{"compound": "2H-molybdenum disulphide", "system": "nearest-neighbor F_S–O_S pair, 2H polytype, experimental lattice constants, charge state -1", "method": "r2SCAN meta-GGA", "remark": "such values missed their lab check, which had only other elements", "initial-state Mo 3d binding-energy shift from the perfect crystal (mean over 2 atoms 1.7 Å from the defect's centre) [eV]": -0.05, "initial-state Mo 3d binding-energy shift from the perfect crystal (one atom 2.1 Å from the defect's centre) [eV]": -0.94, "initial-state S 2p binding-energy shift from the perfect crystal (mean over 2 atoms 3.3 Å from the defect's centre) [eV]": -0.28, "initial-state S 2p binding-energy shift from the perfect crystal (mean over 2 atoms 3.4 Å from the defect's centre) [eV]": -0.38, "initial-state S 2p binding-energy shift from the perfect crystal (mean over 2 atoms 3.5 Å from the defect's centre, the lower in value of 2 sorts there) [eV]": -0.46, "initial-state S 2p binding-energy shift from the perfect crystal (mean over 2 atoms 3.5 Å from the defect's centre, the higher in value of 2 sorts there) [eV]": -0.28}